{"compound": "LaPd3B", "space_group": "P4mm", "method": "DFT-r2SCAN", "per-atom electron population of the occupied La(5d) states": 1.9, "centre of gravity of the occupied La 5d states with respect to the Fermi energy [eV]": -3.46, "per-atom electron population of the occupied La(4f) states": 0.2, "centre of gravity of the occupied La 4f states with respect to the Fermi energy [eV]": -2.80, "per-atom electron population of the occupied Pd(4d) states": 9.2, "centre of gravity of the occupied Pd 4d states with respect to the Fermi energy [eV]": -3.85}
{"compound": "tetragonal Gd2InGe2", "space_group": "#127", "method": "DFT-r2SCAN", "per-atom electron population of the occupied In(5p) states": 1.9, "centre of gravity of the occupied In 5p states with respect to the Fermi energy [eV]": -3.12, "per-atom electron population of the occupied Ge(4s) states": 1.3, "centre of gravity of the occupied Ge 4s states with respect to the Fermi energy [eV]": -8.78, "per-atom electron population of the occupied Ge(4p) states": 2.9, "centre of gravity of the occupied Ge 4p states with respect to the Fermi energy [eV]": -2.91}
{"compound": "orthorhombic Y3Au4Ge2Si2", "space_group": "#71", "method": "DFT-r2SCAN", "per-atom electron population of the occupied Ge(4p) states": 3.1, "centre of gravity of the occupied Ge 4p states with respect to the Fermi energy [eV]": -3.29, "per-atom electron population of the occupied Si(3p) states": 3.2, "centre of gravity of the occupied Si 3p states with respect to the Fermi energy [eV]": -3.90}
{"compound": "orthorhombic NdEuCuS3", "space_group": "#62", "method": "DFT-r2SCAN", "per-atom electron population of the occupied Nd(5d) states": 1.9, "per-atom electron population of the occupied Eu(5d) states": 1.5, "per-atom electron population of the occupied Eu(4f) states": 6.9, "barycentre of the filled part of the Eu 4f band referenced to the valence band edge E_v [eV]": -0.09, "per-atom electron population of the occupied Cu(3d) states": 9.7, "barycentre of the filled part of the Cu 3d band referenced to the valence band edge E_v [eV]": -3.12}
{"compound": "orthorhombic Rb2KSnBr5", "space_group": "#36", "method": "r2SCAN+rVV10", "per-atom electron population of the occupied Rb(4p) states": 6.0, "barycentre of the filled part of the Rb 4p band referenced to the valence band edge E_v [eV]": -10.61, "per-atom electron population of the occupied K(3p) states": 6.0, "barycentre of the filled part of the K 3p band referenced to the valence band edge E_v [eV]": -13.38, "per-atom electron population of the occupied Sn(5s) states": 1.9, "barycentre of the filled part of the Sn 5s band referenced to the valence band edge E_v [eV]": -5.33}
{"compound": "Ba2ScInSe5", "space_group": "Cmc21", "method": "r2SCAN+rVV10", "per-atom electron population of the occupied Se(4p) states": 5.0, "barycentre of the filled part of the Se 4p band referenced to the valence band edge E_v [eV]": -1.71}
{"compound": "tetragonal NiCu4Au2", "space_group": "#139", "method": "DFT-r2SCAN", "per-atom electron population of the occupied Ni(3d) states": 9.0, "centre of gravity of the occupied Ni 3d states with respect to the Fermi energy [eV]": -1.26, "per-atom electron population of the occupied Cu(3d) states": 9.8, "centre of gravity of the occupied Cu 3d states with respect to the Fermi energy [eV]": -2.63, "per-atom electron population of the occupied Au(5d) states": 9.7, "centre of gravity of the occupied Au 5d states with respect to the Fermi energy [eV]": -4.94}
{"compound": "B2 ScCu", "space_group": "Pm-3m", "method": "DFT-r2SCAN", "per-atom electron population of the occupied Sc(3d) states": 2.0, "centre of gravity of the occupied Sc 3d states with respect to the Fermi energy [eV]": -1.91, "per-atom electron population of the occupied Cu(3d) states": 9.7, "centre of gravity of the occupied Cu 3d states with respect to the Fermi energy [eV]": -3.38}
{"compound": "orthorhombic La5RhAu2", "space_group": "#55", "method": "DFT-r2SCAN", "per-atom electron population of the occupied La(5d) states": 2.2, "centre of gravity of the occupied La 5d states with respect to the Fermi energy [eV]": -1.71, "per-atom electron population of the occupied La(4f) states": 0.2, "centre of gravity of the occupied La 4f states with respect to the Fermi energy [eV]": -1.83, "per-atom electron population of the occupied Rh(4d) states": 8.3, "centre of gravity of the occupied Rh 4d states with respect to the Fermi energy [eV]": -3.08}
{"compound": "C24H28Nd2O26", "space_group": "P-1", "method": "r2SCAN+rVV10", "per-atom electron population of the occupied O(2p) states": 4.8, "barycentre of the filled part of the O 2p band referenced to the valence band edge E_v [eV]": -5.07}
{"compound": "trigonal HfNbTe4", "space_group": "#164", "method": "r2SCAN+rVV10", "per-atom electron population of the occupied Hf(5d) states": 2.9, "per-atom electron population of the occupied Nb(4d) states": 4.3, "centre of gravity of the occupied Nb 4d states with respect to the Fermi energy [eV]": -2.67, "per-atom electron population of the occupied Te(5s) states": 1.8, "centre of gravity of the occupied Te 5s states with respect to the Fermi energy [eV]": -11.40, "per-atom electron population of the occupied Te(5p) states": 4.3}
{"compound": "monoclinic C6H11Cl3O2", "space_group": "#4", "method": "r2SCAN+rVV10", "per-atom electron population of the occupied Cl(3p) states": 5.1, "barycentre of the filled part of the Cl 3p band referenced to the valence band edge E_v [eV]": -1.47}
{"compound": "Ba4LuPt3O12", "space_group": "C2/m", "method": "DFT-r2SCAN", "per-atom electron population of the occupied Pt(5d) states": 7.6, "centre of gravity of the occupied Pt 5d states with respect to the Fermi energy [eV]": -4.08, "per-atom electron population of the occupied O(2p) states": 5.0, "centre of gravity of the occupied O 2p states with respect to the Fermi energy [eV]": -3.03}
{"compound": "SrAsS3", "space_group": "P1", "method": "r2SCAN+rVV10", "per-atom electron population of the occupied As(4s) states": 1.6, "barycentre of the filled part of the As 4s band referenced to the valence band edge E_v [eV]": -11.57, "per-atom electron population of the occupied As(4p) states": 2.8, "per-atom electron population of the occupied S(3p) states": 4.8, "barycentre of the filled part of the S 3p band referenced to the valence band edge E_v [eV]": -2.02}
{"compound": "trigonal CoCu3Ga6", "space_group": "#156", "method": "DFT-r2SCAN", "per-atom electron population of the occupied Ga(4p) states": 2.3, "centre of gravity of the occupied Ga 4p states with respect to the Fermi energy [eV]": -4.43}
{"compound": "rhombohedral CaMgAg4Zn2", "space_group": "#166", "method": "DFT-r2SCAN", "per-atom electron population of the occupied Ag(4d) states": 9.9, "centre of gravity of the occupied Ag 4d states with respect to the Fermi energy [eV]": -5.28, "per-atom electron population of the occupied Zn(3d) states": 10, "centre of gravity of the occupied Zn 3d states with respect to the Fermi energy [eV]": -7.52}
{"compound": "triclinic K4CoMo4O15", "space_group": "#2", "method": "r2SCAN+U", "per-atom electron population of the occupied K(3p) states": 6.0, "barycentre of the filled part of the K 3p band referenced to the valence band edge E_v [eV]": -11.41, "per-atom electron population of the occupied Co(3d) states": 7.1, "barycentre of the filled part of the Co 3d band referenced to the valence band edge E_v [eV]": -2.30, "per-atom electron population of the occupied Mo(4d) states": 3.4, "barycentre of the filled part of the Mo 4d band referenced to the valence band edge E_v [eV]": -4.13}
{"compound": "tetragonal Ba2SrAg", "space_group": "#99", "method": "DFT-r2SCAN", "per-atom electron population of the occupied Ba(5p) states": 6.0, "centre of gravity of the occupied Ba 5p states with respect to the Fermi energy [eV]": -14.63, "per-atom electron population of the occupied Ag(4d) states": 9.9, "centre of gravity of the occupied Ag 4d states with respect to the Fermi energy [eV]": -4.84}
{"compound": "C12H8Br2N4Ni", "space_group": "P-1", "method": "r2SCAN+rVV10", "per-atom electron population of the occupied H(1s) states": 0.7, "barycentre of the filled part of the H 1s band referenced to the valence band edge E_v [eV]": -6.67, "per-atom electron population of the occupied Br(4p) states": 5.6, "barycentre of the filled part of the Br 4p band referenced to the valence band edge E_v [eV]": -1.88}
{"compound": "hexagonal NdCdTl", "space_group": "#194", "method": "DFT-r2SCAN", "per-atom electron population of the occupied Tl(6p) states": 2.8, "centre of gravity of the occupied Tl 6p states with respect to the Fermi energy [eV]": -1.89}
{"compound": "TiAuZn4", "space_group": "P6/mmm", "method": "DFT-r2SCAN", "per-atom electron population of the occupied Ti(3d) states": 3.4, "centre of gravity of the occupied Ti 3d states with respect to the Fermi energy [eV]": -1.65, "per-atom electron population of the occupied Au(5d) states": 9.7, "centre of gravity of the occupied Au 5d states with respect to the Fermi energy [eV]": -5.20, "per-atom electron population of the occupied Zn(3d) states": 10, "centre of gravity of the occupied Zn 3d states with respect to the Fermi energy [eV]": -7.81}
{"compound": "tetragonal CaTi2Pt2", "space_group": "#139", "method": "DFT-r2SCAN", "per-atom electron population of the occupied Ti(3d) states": 2.9, "centre of gravity of the occupied Ti 3d states with respect to the Fermi energy [eV]": -2.29, "per-atom electron population of the occupied Pt(5d) states": 8.9, "centre of gravity of the occupied Pt 5d states with respect to the Fermi energy [eV]": -4.42}
{"compound": "orthorhombic Rh2GeSb", "space_group": "#26", "method": "DFT-r2SCAN", "per-atom electron population of the occupied Sb(5s) states": 1.5, "centre of gravity of the occupied Sb 5s states with respect to the Fermi energy [eV]": -10.27, "per-atom electron population of the occupied Sb(5p) states": 3.1, "centre of gravity of the occupied Sb 5p states with respect to the Fermi energy [eV]": -4.19}
{"compound": "monoclinic Zr2NiPtSn2", "space_group": "#6", "method": "DFT-r2SCAN", "per-atom electron population of the occupied Sn(5s) states": 1.4, "barycentre of the filled part of the Sn 5s band referenced to the valence band edge E_v [eV]": -7.70, "per-atom electron population of the occupied Sn(5p) states": 3.1, "barycentre of the filled part of the Sn 5p band referenced to the valence band edge E_v [eV]": -2.59}